Computed values

Calculations on Sc4NSe3 in Cmmm, orthorhombic with r2SCAN meta-GGA yield a volume-normalized absorption cross section of a small nanosphere in water (400–700 nm) of 19 μm²/μm³ and a volume-normalized absorption cross section of a small nanosphere in water (700–1350 nm) of 11 μm²/μm³.

With r2SCAN meta-GGA, we obtain for Ag7Au3Al in P3m1 a volume-normalized absorption cross section of a small nanosphere in water (400–700 nm) of 35 μm²/μm³ and a volume-normalized absorption cross section of a small nanosphere in water (700–1350 nm) of 1.8 μm²/μm³.

With r²SCAN+rVV10, we obtain for Y8SiTe4S3 in R-3m, rhombohedral a volume-normalized absorption cross section of a small nanosphere in water (400–700 nm) of 21 μm²/μm³ and a volume-normalized absorption cross section of a small nanosphere in water (700–1350 nm) of 12 μm²/μm³.

Calculations on Fe3Co3Ge2 in Pmmm, orthorhombic with r2SCAN meta-GGA yield a volume-normalized absorption cross section of a small nanosphere in water (400–700 nm) of 14 μm²/μm³ and a volume-normalized absorption cross section of a small nanosphere in water (700–1350 nm) of 4.9 μm²/μm³.

With r2SCAN meta-GGA, we obtain for LaRhIrSi2 in I-4m2, tetragonal a volume-normalized absorption cross section of a small nanosphere in water (400–700 nm) of 16 μm²/μm³ and a volume-normalized absorption cross section of a small nanosphere in water (700–1350 nm) of 6.9 μm²/μm³.

With r2SCAN meta-GGA, we obtain for Ni7Si3 in C2/m, monoclinic a volume-normalized absorption cross section of a small nanosphere in water (400–700 nm) of 19 μm²/μm³ and a volume-normalized absorption cross section of a small nanosphere in water (700–1350 nm) of 4.8 μm²/μm³.

Calculations on YPdAgSi2 in I-4m2, tetragonal with r2SCAN meta-GGA yield a volume-normalized absorption cross section of a small nanosphere in water (400–700 nm) of 20 μm²/μm³ and a volume-normalized absorption cross section of a small nanosphere in water (700–1350 nm) of 7.4 μm²/μm³.

Calculations on SrMg in C2/m, monoclinic with r2SCAN meta-GGA yield a volume-normalized absorption cross section of a small nanosphere in water (400–700 nm) of 37 μm²/μm³ and a volume-normalized absorption cross section of a small nanosphere in water (700–1350 nm) of 5.8 μm²/μm³.

Calculations on CaNb4O6 in P4/mmm, tetragonal with r2SCAN meta-GGA yield a volume-normalized absorption cross section of a small nanosphere in water (400–700 nm) of 17 μm²/μm³ and a volume-normalized absorption cross section of a small nanosphere in water (700–1350 nm) of 6.7 μm²/μm³.

Calculations on Au2InGa3 in P-4m2, tetragonal with r2SCAN meta-GGA yield a volume-normalized absorption cross section of a small nanosphere in water (400–700 nm) of 9.0 μm²/μm³ and a volume-normalized absorption cross section of a small nanosphere in water (700–1350 nm) of 4.0 μm²/μm³.

Calculations on Sr2Rh3As2 in C2/m with r2SCAN meta-GGA yield a volume-normalized absorption cross section of a small nanosphere in water (400–700 nm) of 19 μm²/μm³ and a volume-normalized absorption cross section of a small nanosphere in water (700–1350 nm) of 5.9 μm²/μm³.

Calculations on SrNi4Sn6 in I-42m, tetragonal with r2SCAN meta-GGA yield a volume-normalized absorption cross section of a small nanosphere in water (400–700 nm) of 13 μm²/μm³ and a volume-normalized absorption cross section of a small nanosphere in water (700–1350 nm) of 6.2 μm²/μm³.